Computed values

[binary-encounter-Bethe (BEB) theory on Hartree-Fock orbitals with an ωB97M-V threshold] gaseous nPr, name: propyl radical (remark: not checked against measurements): electron-impact ionization rate coefficient (Maxwellian electrons, kT = 2 eV) = 2.4e-16 m³/s, electron-impact ionization rate coefficient (Maxwellian electrons, kT = 3 eV) = 1.6e-15 m³/s, electron-impact ionization rate coefficient (Maxwellian electrons, kT = 5 eV) = 1e-14 m³/s, electron-impact ionization rate coefficient (Maxwellian electrons, kT = 10 eV) = 5.5e-14 m³/s
[binary-encounter-Bethe (BEB) theory on Hartree-Fock orbitals with an ωB97M-V threshold] gaseous Si(SiH3)3, name: tris(silyl)silicon (remark: not checked against measurements): electron-impact ionization rate coefficient (Maxwellian electrons, kT = 2 eV) = 7.8e-16 m³/s, electron-impact ionization rate coefficient (Maxwellian electrons, kT = 3 eV) = 5.2e-15 m³/s, electron-impact ionization rate coefficient (Maxwellian electrons, kT = 5 eV) = 3e-14 m³/s, electron-impact ionization rate coefficient (Maxwellian electrons, kT = 10 eV) = 1.4e-13 m³/s
[binary-encounter-Bethe (BEB) theory on Hartree-Fock orbitals with an ωB97M-V threshold] gaseous TaCl3(NMe2), name: trichloro(dimethylamido)tantalum (remark: not checked against measurements; Hartree-Fock's electronic state may differ from DFT's): electron-impact ionization rate coefficient (Maxwellian electrons, kT = 2 eV) = 6.1e-16 m³/s, electron-impact ionization rate coefficient (Maxwellian electrons, kT = 3 eV) = 4.2e-15 m³/s, electron-impact ionization rate coefficient (Maxwellian electrons, kT = 5 eV) = 2.6e-14 m³/s, electron-impact ionization rate coefficient (Maxwellian electrons, kT = 10 eV) = 1.4e-13 m³/s
[binary-encounter-Bethe (BEB) theory on Hartree-Fock orbitals with an ωB97M-V threshold] gaseous Ti(OiPr)2, name: diisopropoxotitanium (remark: not checked against measurements; Hartree-Fock's electronic state may differ from DFT's): electron-impact ionization rate coefficient (Maxwellian electrons, kT = 2 eV) = 8.1e-16 m³/s, electron-impact ionization rate coefficient (Maxwellian electrons, kT = 3 eV) = 4.7e-15 m³/s, electron-impact ionization rate coefficient (Maxwellian electrons, kT = 5 eV) = 2.8e-14 m³/s, electron-impact ionization rate coefficient (Maxwellian electrons, kT = 10 eV) = 1.5e-13 m³/s
[binary-encounter-Bethe (BEB) theory on Hartree-Fock orbitals with an ωB97M-V threshold] gaseous BH2(PH3), name: dihydrido(phosphine)boron (remark: not checked against measurements): electron-impact ionization rate coefficient (Maxwellian electrons, kT = 2 eV) = 7.6e-16 m³/s, electron-impact ionization rate coefficient (Maxwellian electrons, kT = 3 eV) = 3.6e-15 m³/s, electron-impact ionization rate coefficient (Maxwellian electrons, kT = 5 eV) = 1.6e-14 m³/s, electron-impact ionization rate coefficient (Maxwellian electrons, kT = 10 eV) = 6.6e-14 m³/s
[binary-encounter-Bethe (BEB) theory on Hartree-Fock orbitals with an ωB97M-V threshold] gaseous MoCp(OMe)2, name: (cyclopentadienyl)dimethoxomolybdenum (remark: not checked against measurements; its ionization threshold is unsure; Hartree-Fock's electronic state may differ from DFT's): electron-impact ionization rate coefficient (Maxwellian electrons, kT = 2 eV) = 1.2e-15 m³/s, electron-impact ionization rate coefficient (Maxwellian electrons, kT = 3 eV) = 6.7e-15 m³/s, electron-impact ionization rate coefficient (Maxwellian electrons, kT = 5 eV) = 3.5e-14 m³/s, electron-impact ionization rate coefficient (Maxwellian electrons, kT = 10 eV) = 1.7e-13 m³/s
[binary-encounter-Bethe (BEB) theory on Hartree-Fock orbitals with an ωB97M-V threshold] gaseous SnMeI2, name: diiodo(methyl)tin (remark: not checked against measurements): electron-impact ionization rate coefficient (Maxwellian electrons, kT = 2 eV) = 1e-15 m³/s, electron-impact ionization rate coefficient (Maxwellian electrons, kT = 3 eV) = 6.9e-15 m³/s, electron-impact ionization rate coefficient (Maxwellian electrons, kT = 5 eV) = 3.7e-14 m³/s, electron-impact ionization rate coefficient (Maxwellian electrons, kT = 10 eV) = 1.6e-13 m³/s
[binary-encounter-Bethe (BEB) theory on Hartree-Fock orbitals with an ωB97M-V threshold] gaseous AlH(SiH3), name: hydrido(silyl)aluminium (remark: not checked against measurements): electron-impact ionization rate coefficient (Maxwellian electrons, kT = 2 eV) = 8.5e-16 m³/s, electron-impact ionization rate coefficient (Maxwellian electrons, kT = 3 eV) = 4.6e-15 m³/s, electron-impact ionization rate coefficient (Maxwellian electrons, kT = 5 eV) = 2.1e-14 m³/s, electron-impact ionization rate coefficient (Maxwellian electrons, kT = 10 eV) = 8.5e-14 m³/s
[binary-encounter-Bethe (BEB) theory on Hartree-Fock orbitals with an ωB97M-V threshold] gaseous MnH2, name: manganese dihydride (remark: not checked against measurements; Hartree-Fock's electronic state may differ from DFT's): electron-impact ionization rate coefficient (Maxwellian electrons, kT = 2 eV) = 2.1e-16 m³/s, electron-impact ionization rate coefficient (Maxwellian electrons, kT = 3 eV) = 1.6e-15 m³/s, electron-impact ionization rate coefficient (Maxwellian electrons, kT = 5 eV) = 9e-15 m³/s, electron-impact ionization rate coefficient (Maxwellian electrons, kT = 10 eV) = 4e-14 m³/s
[binary-encounter-Bethe (BEB) theory on Hartree-Fock orbitals with an ωB97M-V threshold] gaseous BiBr3, name: bismuth tribromide (remark: not checked against measurements): electron-impact ionization rate coefficient (Maxwellian electrons, kT = 2 eV) = 4.9e-16 m³/s, electron-impact ionization rate coefficient (Maxwellian electrons, kT = 3 eV) = 4.3e-15 m³/s, electron-impact ionization rate coefficient (Maxwellian electrons, kT = 5 eV) = 2.7e-14 m³/s, electron-impact ionization rate coefficient (Maxwellian electrons, kT = 10 eV) = 1.3e-13 m³/s
[binary-encounter-Bethe (BEB) theory on Hartree-Fock orbitals with an ωB97M-V threshold] gaseous AuCl(N2), name: chloro(dinitrogen)gold (remark: not checked against measurements; Hartree-Fock's electronic state may differ from DFT's): electron-impact ionization rate coefficient (Maxwellian electrons, kT = 2 eV) = 3e-16 m³/s, electron-impact ionization rate coefficient (Maxwellian electrons, kT = 3 eV) = 2.4e-15 m³/s, electron-impact ionization rate coefficient (Maxwellian electrons, kT = 5 eV) = 1.5e-14 m³/s, electron-impact ionization rate coefficient (Maxwellian electrons, kT = 10 eV) = 7.8e-14 m³/s
[binary-encounter-Bethe (BEB) theory on Hartree-Fock orbitals with an ωB97M-V threshold] gaseous AuMe(C2H4), name: (ethylene)(methyl)gold (remark: not checked against measurements; Hartree-Fock's electronic state may differ from DFT's): electron-impact ionization rate coefficient (Maxwellian electrons, kT = 2 eV) = 4.4e-16 m³/s, electron-impact ionization rate coefficient (Maxwellian electrons, kT = 3 eV) = 3.2e-15 m³/s, electron-impact ionization rate coefficient (Maxwellian electrons, kT = 5 eV) = 2e-14 m³/s, electron-impact ionization rate coefficient (Maxwellian electrons, kT = 10 eV) = 9.9e-14 m³/s